Crystal & Symmetry & Case & Theory & Remark & Result \\
\hline
KLiGeF6 & P312 & - & PET-MAD-S 1.6 (machine-learned potential) & - & C44 18.15 GPa; Hill-averaged Poisson ratio 0.280; longitudinal wave velocity of the polycrystalline aggregate 4.330 km s⁻¹; aggregate shear-wave velocity V_S 2.393 km s⁻¹; Debye temperature (elastic) 327.1 K \\
BaCaHg2Al2 intermetallic & #164 & - & r2SCAN & without LO-TO splitting & ω_max(Γ) 253 cm^-1 \\
lithium aluminum disulfide (LiAlS2) & #115 & - & GAM & without LO-TO splitting & ω_max(Γ) 474 cm^-1 \\
CsKBe2Br6 & Cm & +0.75% biaxial strain in the (100) plane & r2SCAN & without LO-TO splitting & ω_max(Γ) 539 cm^-1 \\
Ra2SrCaBr8 & C2/m & +3% uniaxial strain along [010], other dimensions held & PBEsol & - & theoretical electronic band gap 3.83 eV \\
CaCu4Sn & F-43m & - & HSE06 & - & volume per atom 16.0 Å3/atom \\
BaAg2As2 (barium silver arsenide) & #139 & lattice parameters set to BaAg2Si2 values & r2SCAN & - & N(E) within ~0.2 eV of E_F 0.254 states/eV per atom \\
Mg6IrAg2 intermetallic & #164 & - & r2SCAN & - & ρ(300 K) 8.6 μΩ cm \\
NbCoMo4 intermetallic & #35 & biaxial ε_∥ = +0.8%, (001) plane & HISS & - & volume per atom 14.9 Å3/atom \\
Rh3Sb (rhodium antimonide) & #194 & - & SevenNet-0 (machine-learned potential) & - & C11 254.0 GPa; C12 163.2 GPa; C13 145.4 GPa; C33 207.6 GPa; C44 -24.01 GPa \\
Ag3As11 (silver arsenide) & #8 & biaxial ε_∥ = -2%, (001) plane & r2SCAN & without LO-TO splitting & ω_max(Γ) 275 cm^-1 \\
V10CrMo intermetallic & #12 & - & MACE-MPA-0 (machine-learned potential) & - & volume per atom 13.4 Å3/atom \\